Computed values

| crystal | symmetry | case | functional | remark | result |
|---|---|---|---|---|---|
| ZrMo2Cr | P2/m | - | SevenNet-0 (machine-learned potential) | doubtful: it relaxed to a cell whose proportions differ from the given one's by over 8% | formation enthalpy 0.1 eV per atom |
| AuInI$_4$ (gold indium iodide) | R$\bar{3}$m, no. 166 | - | PBE+D3(BJ) | - | DOS within ~0.4 eV of E$_F$ 0.801 states/eV per atom |
| Cu$_2$PbTiSe$_4$ (copper lead titanium selenide) | I$\bar{4}$, no. 82 | - | GGA-PBE | - | crystal density 5.627 g/cm3; ⟨d$_{NN}$⟩ 2.508 Å; lattice parameter a 5.898 Å; unit-cell edge length c 11.84 Å; average nearest-neighbor distance at the 4-coordinate Ti site 2.441 Å |
| Al$_2$NP | P3m1, no. 156 | uniaxial strain ∥ [1$\bar{1}$00]: +1.2% | GGA-PBE | - | cell volume per atom 15 Å^3/atom |
| SnPbSi (tin lead silicide) | P3m1, no. 156 | - | GGA-PBE | doubtful: it includes the strain energy of another functional's geometry | formation enthalpy 0.3 eV per atom |
| PtNiSi$_2$ (platinum nickel silicide) | Pmn2$_1$, no. 31 | - | PET-OMat-S (machine-learned potential) | - | cell volume per atom 14 Å^3/atom |
| GeSi$_3$ | Pmc2$_1$, no. 26 | +6.75% [001]/[100] shear strain | GGA-PBEsol | - | lowest ω$_{opt}$(Γ) (< 0 if imaginary) 68.69 cm^-1 |
| Hf$_2$ZrTiN$_4$ (hafnium zirconium titanium nitride) | Cm, no. 8 | (001)-plane biaxial strain: +1.5% | GGA-PBE | - | DOS within ~0.2 eV of E$_F$ 0.363 states/eV per atom |